near-interfacial V_O in an amorphous Al₂O₃/In₃GaZn₂O₈ bilayer, both layers amorphous, 0.6 Å into the amorphous In3GaZn2O8 from interface 2, total charge 0, reaction: the O vacancy + H2 → 2 H on its cations / HISS (remark: one path at one site in one model; an end point may not be fully relaxed; the path dips below its end; the products have a lower arrangement; not checked against measurements) / energy of the reaction-path end point relative to the neutral site and H₂ at infinite separation: -0.01 eV